Crystal; Space group; System; Method; Remark; CBM effective mass [mₑ]
CClN; #59; at a pressure of 1.5 GPa; r2SCAN; -; 0.86
InCaAsS; #160; -; HSE06; -; 0.09
Sn2Ca3GeF18; #155; -; r2SCAN; -; 0.75
ordered Ba0.5Sr0.5LiP; #164; -; PBEsol; -; 0.45
Ga4SiC4; #186; (0001) in-plane biaxial strain of +1.5%, no out-of-plane cell relaxation; r2SCAN; -; 0.27
Li5NI2; #71; -; PBEsol+D3(BJ); -; 0.41
2H delafossite silver aluminate; -; -; GLLB-SC; -; 0.53
TaPbNO2; #99; in the unit cell of CaTaNO2; PBEsol; doubtful; 0.51
ordered Ga2CS0.5Se0.5; #82; -; MS2; -; 0.26
C7BrF4N; #33; at a pressure of 3 GPa; rVV10; -; 2.60
IrY6O12; #148; under uniaxial strain of +1.5% in the [0001] direction; PBEsol; doubtful; 1.85
Cd4PbSe5; #44; -; mBJ; -; 0.59